Calculated properties

harmonic transition-state theory on optB88-vdW//rev-vdW-DF2 run on elementary step H2* → 2H* on Rh(111) in the presence of 7.9 NH* per nm², slab area 1.01 × 10⁻¹⁴ cm² per cell (remark: the same calculation in rev-vdW-DF2 missed its lab check on clean surfaces' barriers; the layer rearranges into a higher form than its reference, and a lower one may exist) finished: log10 kf(200 °C) in s⁻¹ = 6.6, log10 kf(300 °C) in s⁻¹ = 7.4, log10 kf(400 °C) in s⁻¹ = 7.9, log10 of the reverse rate constant in s⁻¹ at 300 °C, per site at unit coverages = 10.6, log10 of the reactive sticking coefficient at 300 °C, neglecting site blocking by the layer = -5.0
harmonic transition-state theory on rev-vdW-DF2 run on loss of adsorbed cyclo[CH2CH2CHCHCH2CHCHCH] from adsorbed Ir(cyclo[CH2CH2CHCHCH2CHCHCH])(MeCp), leaving adsorbed Ir(MeCp), on Ir(100) (remark: this method missed its lab check on barriers; an adsorbate's ring lies on the surface, and has nearly left its metal; close to its periodic image, so may depend on the cell's size; DFT didn't follow the whole path) finished: log10 kf(200 °C) in s⁻¹ = 1.4, log10 kf(300 °C) in s⁻¹ = 3.4, log10 kf(400 °C) in s⁻¹ = 4.8
harmonic transition-state theory on r2SCAN+rVV10//rev-vdW-DF2 run on Mo(C6H6)(CO)3* → Mo(cyclo[CCHCHCHCHCH])(CO)3* + H* on CO-precovered Mo(110) (9.1 CO/nm²), slab area 1.75 × 10⁻¹⁴ cm² per cell (remark: the same calculation in rev-vdW-DF2 missed its lab check on clean surfaces' barriers; the barrier may be too high, as the path starts above the reactants' lowest state; may be too fast, as any rise to the separated fragments isn't counted) finished: log10 kf(200 °C) in s⁻¹ = -15.8, log10 kf(300 °C) in s⁻¹ = -10.5, log10 kf(400 °C) in s⁻¹ = -6.8
harmonic transition-state theory on rev-vdW-DF2 run on the reaction AlH(CH3)2* → Al(CH3)2* + H* on Al/Ni-terminated NiAl(110) precovered with 3.7 (Cp) per nm², 1.64 nm² cell (remark: this method missed its lab check on clean surfaces' barriers; the layer rearranges into a higher form than its reference, and a lower one may exist) finished: log10 kf(200 °C) in s⁻¹ = 10.3, log10 kf(300 °C) in s⁻¹ = 10.9, log10 kf(400 °C) in s⁻¹ = 11.3